First-principles data

| Compound | Symmetry | System | Theory | Remark | Result |
|---|---|---|---|---|---|
| breyite (CaSiO3) | P-1 | Pb substituting for Si (site 2 of 3), 1 in 6 | HSE06 hybrid DFT | - | theoretical widest gap near the Fermi level 4.247 eV; theoretical gap between filled and empty levels 4.247 eV |
| K2Ti2O5 | C2/m | N substituting for O (next to 1 Ti), 1 in 20 | WC | doubtful: it includes the strain energy of another functional's geometry | substitution energy 5.21 eV |
| ordered CuCNSe0.25S0.75 | Cm | - | PET-OMAD-S (machine-learned potential) | - | volume 17.2 Å³ per atom |
| Sc4SiSe3 | I4/mmm | (100) surface, 8.1 Å film | r2SCAN meta-GGA | - | mean distance to the nearest neighbour 2.645 Å; distance between the film's outermost nuclei 5.787 Å; shortest distance between two atoms 2.529 Å |
| Sc2Pt2Ga | Immm | - | HSE06 hybrid DFT | - | theoretical band gap 0.00 eV |
| In2Ir | I4/mcm | (101)-oriented surface, 6.4 Å thick film | DFT (PBEsol) | - | surface energy 0.99 J/m² |
| AlNaSe2 | I-42d | Cl_Se center, 1 out of 16 | HSE06 hybrid DFT | - | lattice constant a 6.522 Å; lattice constant c 10.08 Å; mean distance from the doped site to its 2 nearest neighbours 2.512 Å; change in volume per atom 1.335 % |
| Pt2B | P63/mmc | (10-11) surface, 9.8 Å film | optPBE-vdW | - | density of states within about 0.2 eV of the Fermi level 0.346 states/eV per atom |
| silicon phosphide | R3m | 2D sheet, number of layers: 2 | r2SCAN meta-GGA | - | mean electron mass 0.25 electron masses |
| PdRh | - | (0001)-oriented slab, ~9 Å thick ({0001} of the parent hexagonal lattice), outermost Pd replaced by Ni | HSE06 hybrid DFT | - | net moment 1.13 μB per atom |
| Ti2TaSr3O9 | P-3m1 | Sr_Ti^0 center, 45 atoms/cell | HSE06 hybrid DFT | - | density of states within about 0.4 eV of the Fermi level 0.130 states/eV per atom |
| La3GeS2 | P-3m1 | (11-20)-oriented surface, 10.6 Å thick film | r2SCAN meta-GGA | - | surface energy 1.09 J/m² |